DFT results

crystal & symmetry & system & functional & remark & formation energy [eV] \\
\hline
Na₂LiRhCl₆ & #146 & neutral Rh-on-Na antisite (Rh(Na)) (site 2 of 2), 30-atom cell, from the pure elements & r2SCAN+D3(BJ)-ATM & doubtful: it includes the strain energy of another functional's geometry & 4.30 \\
LiF₂H & #194 & neutral native H interstitial (Hᵢ), 32-atom cell, from the pure elements & HSE & doubtful: it includes the strain energy of another functional's geometry & 3.24 \\
H₄CoO₂Br₂ & #12 & neutral native O interstitial (Oᵢ), 27-atom cell, from the pure elements & GGA-PBEsol & - & 0.48 \\
TiPt₂Al & #123 & neutral Al-on-Ti antisite (Al(Ti)), under -1% of biaxial strain in the (001) plane, 48-atom cell, from the pure elements & HSE & doubtful: it includes the strain energy of another functional's geometry & 0.36 \\
Sc3IrGa5 & P31m & neutral Ir-on-Sc antisite, 27-atom cell, from the pure elements & r2SCAN+SOC & doubtful: it includes the strain energy of another functional's geometry & 2.61 \\
Sc2Pt3Al & R-3m & neutral Al-on-Pt antisite, 24-atom cell, from the pure elements & HSE & doubtful: it includes the strain energy of another functional's geometry & 0.79 \\
Pd₈In₂Bi & #123 & neutral native Bi interstitial (Biᵢ), 33-atom cell, from the pure elements & N12 & doubtful: it includes the strain energy of another functional's geometry & 0.54 \\
Pb3TeO4I2 & C2 & neutral O vacancy, 30-atom cell, from the pure elements & GGA-PBEsol & - & 2.93 \\
Ag₂Cr₃TaS₈ & #166 & neutral Cr-on-Ag antisite (Cr(Ag)), 28-atom cell, from the pure elements & r²SCAN & - & -0.61 \\
Ca₂ZnSn & #123 & neutral Sn vacancy (V(Sn)), 32-atom cell, from the pure elements & SevenNet-l3i5 (machine-learned potential) & - & 1.26 \\
YHfGe & #129 & neutral Y-on-Hf antisite (Y(Hf)), 24-atom cell, from the pure elements & r2SCAN+SOC & doubtful: it includes the strain energy of another functional's geometry & 0.45 \\
Pb₄Sn₃Te₇ & #2 & neutral Te vacancy (V(Te)) (next to 2 Pb and 4 Sn), 28-atom cell, from the pure elements & SevenNet-l3i5 (machine-learned potential) & - & 1.44 \\
Hf₅IrGa₂ & #69 & neutral interstitial Xe atom (Xeᵢ), 32-atom cell, from the pure elements & GGA-PBEsol & - & 7.25 \\
Ca2RhPdSn4 & Amm2 & neutral Rh-on-Sn antisite (next to 5 Ca, 2 Pd, 1 Rh and 4 Sn), 32-atom cell, from the pure elements & MS-PBEl & doubtful: it includes the strain energy of another functional's geometry & 0.95 \\
TaNbW₁₄ & #65 & neutral Ta-on-W antisite (Ta(W)) (site 2 of 6), 32-atom cell, from the pure elements & HSE & doubtful: it includes the strain energy of another functional's geometry & -0.38 \\
Cr₃HfTi₂N₆ & #156 & neutral Cr vacancy (V(Cr)) (site 1 of 3), 48-atom cell, from the pure elements & HSE & doubtful: it includes the strain energy of another functional's geometry & 1.05 \\
Hf₆N₅ & #12 & neutral native Hf interstitial (Hfᵢ), 33-atom cell, N-rich & r²SCAN & - & 14.36 \\
ZrV4W & F-43m & neutral V vacancy, 24-atom cell, from the pure elements & PET-MAD-S 1.6 (machine-learned potential) & - & 2.31 \\
CSiO4 & P21 & neutral O vacancy (site 2 of 4), 24-atom cell, from the pure elements & r²SCAN & - & 4.67 \\
YGa₅Al & #123 & neutral Ga-on-Y antisite (Ga(Y)), 28-atom cell, from the pure elements & MACE-MPA-0 (machine-learned potential) & - & 2.33 \\
Zn₃SSeTe & #6 & neutral Se vacancy (V(Se)) (site 1 of 2), 24-atom cell, from the pure elements & HSE & - & 3.67 \\
Y₂ZnAl & #38 & neutral Zn vacancy (V(Zn)), 24-atom cell, from the pure elements & DFT-LDA & doubtful: it includes the strain energy of another functional's geometry & 1.83 \\
SrCa8Pd6 & R-3 & neutral Sr interstitial, 30-atom cell, from the pure elements & BEEF-vdW & doubtful: it includes the strain energy of another functional's geometry & 0.67 \\
MgY3Ni8 & Cm & neutral Y vacancy (next to 3 Mg, 12 Ni and 1 Y), 36-atom cell, from the pure elements & HSE & doubtful: it includes the strain energy of another functional's geometry & 1.98 \\
TiRhAs & P31m & neutral Rh vacancy, 27-atom cell, from the pure elements & GGA-PBEsol & - & 1.38 \\
VTiTaO₆ & #102 & neutral vanadium-on-Ti antisite, 36-atom cell, from the pure elements & SCAN+rVV10 & doubtful: it includes the strain energy of another functional's geometry & 2.31 \\
MgScNO & #123 & neutral N vacancy (V(N)), 32-atom cell, from the pure elements & GGA-PBEsol & - & 4.19 \\
NdSeF & P4/nmm & neutral Nd vacancy, 24-atom cell, from the pure elements & r²SCAN & doubtful: the cell isn't fully relaxed & 9.47 \\
gersdorffite-P213 (NiAsS) & - & neutral Ni-on-As antisite (Ni(As)), 24-atom cell, from the pure elements & r2SCAN+rVV10 & - & 1.44 \\
Pd₅Au₂Cu & #55 & neutral Pd vacancy (V(Pd)) (site 3 of 3), 32-atom cell, from the pure elements & PET-OMAD-S (machine-learned potential) & - & 1.30 \\
Mg₂AgGeTe₄ & #121 & neutral Ag vacancy (V(Ag)), 32-atom cell, from the pure elements & GGA-PBEsol & - & 0.09 \\
La₂Zn₃InAl₄ & #115 & neutral Al-on-La antisite (Al(La)), 30-atom cell, from the pure elements & PET-MAD-S 1.6 (machine-learned potential) & - & 3.19 \\